DFT results

cubic Ca<sub>3</sub>Zn<sub>3</sub>Te<sub>2</sub>O<sub>12</sub> (Ia-3d), missing Zn atom by r²SCAN with HSE06 band edges -> transition level ε(4+/2+) measured from the VBM 0.42 eV, transition level ε(4+/2+) measured down from the CBM 3.81 eV, transition level ε(2+/+) measured from the VBM 1.24 eV, transition level ε(2+/+) measured down from the CBM 2.99 eV, transition level ε(-/2-) measured from the VBM 2.00 eV, transition level ε(-/2-) measured down from the CBM 2.23 eV
rhombohedral La<sub>3</sub>RhO<sub>6</sub> (R-3) by r2SCAN -> cell volume per atom 15.5 A^3/atom
monoclinic Sc<sub>2</sub>GeTe<sub>4</sub> (C2/m), missing Te atom, most favourable growth environment for this defect, position 4i, (x, y, z) = (0.12, 0, 0.46) by r²SCAN+rVV10 with HSE06 band edges (remark: further charges may be stable) -> formation energy at the VBM for charge state +2 1.69 eV, formation energy at the VBM for charge state 0 3.02 eV
monoclinic ZrO2 (P21/c), Mg on Zr's site next to interstitial H by HSE06 (remark: the host may rearrange around Mg_Zr–H_i(+1); the host may rearrange around Mg_Zr(+2)) -> E<sub>b</sub> (Fermi level at the host's own trapped hole's level, positive = bound) -0.11 eV
rosiaite-type CaSb<sub>2</sub>O<sub>6</sub>, Li on the Ca site by DD-RSH-CAM -> transition level ε(0/-) measured from the VBM 2.52 eV, transition level ε(0/-) measured down from the CBM 4.17 eV
β-Ga<sub>2</sub>O<sub>3</sub>, C on the O site next to Mg on the Ga site by PBE0 (remark: C_O–Mg_Ga(+5) has rearranged away from the named sites; C_O–Mg_Ga(+5) may not be converged; the host may rearrange around C_O–Mg_Ga(+3); the host may rearrange around C_O–Mg_Ga(+5)) -> transition level ε(5+/3+) measured from the VBM 2.49 eV
trigonal Ba<sub>9</sub>Sn<sub>3</sub>N<sub>2</sub> (P-3m1), (10-11) surface, half a plane of Ba<sub>6</sub>N<sub>2</sub> termination above Ba by r2SCAN -> azimuthally averaged tensile surface stress 0.4 N/m
CrF5 (Pbcm), (010) surface, ending in 2 F over F and Cr, from the bulk band edges by HSE06 -> EA 7.89 eV
AlAs, C hopping between interstitial positions, zinc-blende, q=0, unpaired electrons: 2 by RPA+ on r²SCAN's orbitals (remark: The search reached its limit of time before it had tried every likely hop, so a lower path is likelier than usual; If the spin changes on the way, to 0 unpaired electrons, the barrier in r2SCAN could be as low as 0.93 eV; If the spin changes on the way, to 0 unpaired electrons, the barrier in HSE06 could be as low as 0.80 eV) -> energy barrier for migration in three dimensions 1.49 eV
hexagonal LaZnGa (P6<sub>3</sub>/mmc), (10-10) surface, half a plane of La termination above ZnGa by r2SCAN -> azimuthally averaged tensile surface stress 0.4 N/m
tetragonal Ba<sub>4</sub>Zr<sub>3</sub>O<sub>10</sub> (I4/mmm), F on the O site, Wyckoff position 4e (0, 0, 0.21), at the chemical potential limit most favorable to the defect by r²SCAN with HSE06 band edges (remark: further charges may be stable) -> formation energy with the Fermi level at midgap -1.31 eV
ZrCuSiAs-type LaZnAsO, La antisite on the Zn site, under the most favorable growth conditions for the defect by r²SCAN with HSE06 band edges -> formation energy at the VBM for charge state +1 1.94 eV, formation energy at the VBM for charge state 0 3.24 eV
monoclinic CuAuSe<sub>4</sub> (P2<sub>1</sub>/m), As on the Se site, Wyckoff position 2e (0.57, 0.25, 0.63), at the chemical potential limit most favorable to the defect by r²SCAN with HSE06 band edges -> formation energy at the VBM for charge state 0 1.03 eV, formation energy at the VBM for charge state -1 1.16 eV
cubic SiC (F-43m), K hopping between interstitial positions, 3C, q=+1, unpaired electrons: 2 by HSE06 (remark: If the spin changes on the way, to 0 unpaired electrons, the barrier in r2SCAN could be as low as 1.42 eV; If the spin changes on the way, to 0 unpaired electrons, the barrier in HSE06 could be as low as 1.24 eV) -> 3D migration energy barrier E<sub>m</sub> 1.66 eV
MgO, v<sub>O</sub>-mediated Cl<sub>O</sub> diffusion, rock-salt, q=+3 by RPA+ on HSE06's orbitals (remark: this method missed its lab check) -> energy barrier for migration in three dimensions 2.14 eV
rhombohedral BaHf(BO<sub>3</sub>)<sub>2</sub> (R-3c), missing O atom, under the most favorable growth conditions for the defect by r²SCAN with HSE06 band edges (remark: further charges may be stable) -> formation energy at the VBM for charge state +2 -5.16 eV, formation energy at the VBM for charge state +1 -1.14 eV, formation energy at the VBM for charge state 0 2.04 eV, formation energy at the VBM for charge state -1 7.41 eV, formation energy at the VBM for charge state -2 13.30 eV
stannite Cu<sub>2</sub>MnSnSe<sub>4</sub>, (103) surface, half a plane of Cu termination above Se and Sn, from the bulk band edges by r2SCAN -> EA 5.00 eV
orthorhombic In<sub>2</sub>Te<sub>3</sub> (Imm2), (010) surface, In termination above Te, from the bulk band edges by r²SCAN+rVV10 -> ionization potential (IP) 5.18 eV
monoclinic Sr<sub>2</sub>Zr<sub>3</sub>O<sub>8</sub> (C2/m), interstitial Sr by r²SCAN with HSE06 band edges (remark: further charges may be stable) -> transition level ε(2+/+) measured from the VBM 4.51 eV, transition level ε(2+/+) measured down from the CBM 0.99 eV
triclinic C<sub>7</sub>H<sub>14</sub>N<sub>2</sub>O<sub>4</sub> (P-1), missing H atom, chemical potentials from equilibrium with the compound's decomposition products, position 2i, (x, y, z) = (-0.01, 0.18, 0.97) by r²SCAN+rVV10 with HSE06 band edges -> formation energy with the Fermi level at midgap 2.08 eV
orthorhombic CrFeP (Pnma), (001) surface, Cr termination above P, from the bulk band edges by r2SCAN -> ionization potential (IP) 4.36 eV
α-quartz SiO<sub>2</sub>, C on the Si site next to C on the Si site by PBE0 (remark: the host may rearrange around C_Si–C_Si(-1); the host may rearrange around C_Si–C_Si(-2); some electrons of C_Si–C_Si(-2) may be the host's own) -> transition level ε(-/2-) measured from the VBM 7.41 eV
VO2(M1) (P21/c), (010) surface, ending in O over V by r2SCAN -> E<sub>vac</sub> − E<sub>F</sub> 6.17 eV; vs experiment: VO2 (P21/c): work function = 4.81 eV
hexagonal ordered W<sub>0.875</sub>Mo<sub>0.125</sub>Se<sub>2</sub> (P-6m2), W antisite on the Mo site, under the most favorable growth conditions for the defect by r²SCAN+rVV10 with HSE06 band edges -> formation energy with the Fermi level at midgap 0.02 eV